formula & space group & functional & result \\
\hline
CoAsO2Cl & P21/m & HSE06 & calculated min. direct gap 3.80 eV \\
SrCrU2N5 & No. 71 & HSE06 & calculated min. direct gap 1.69 eV \\
YMnRh2 & No. 225 & r2SCAN & atomic volume 16.9 Å³/atom \\
Sr5Cu3 & No. 140 & r2SCAN & imaginary dielectric function ε2 (interband only) at 3 eV 4.2; imaginary dielectric function ε2 (interband only) at 5 eV 1.9 \\
Ba2GeO2Te2 & No. 11 & r2SCAN & Eg (r2SCAN, no SOC) 1.21 eV \\
Ir2ZnGe & P4/mmm & r2SCAN & imaginary dielectric function ε2 (interband only) at 3 eV 13; imaginary dielectric function ε2 (interband only) at 5 eV 9.1 \\
U3Rh3Sb4 & No. 220 & r2SCAN & absolute value of the spin moment μS at the U site (SOC included) 1.87 μB \\
NbFe4Co & No. 216 & r2SCAN & imaginary dielectric function ε2 (interband only) at 0.5 eV 68; imaginary dielectric function ε2 (interband only) at 0.75 eV 51; imaginary dielectric function ε2 (interband only) at 1 eV 47; imaginary dielectric function ε2 (interband only) at 1.25 eV 43; imaginary dielectric function ε2 (interband only) at 1.5 eV 37; imaginary dielectric function ε2 (interband only) at 2 eV 30 \\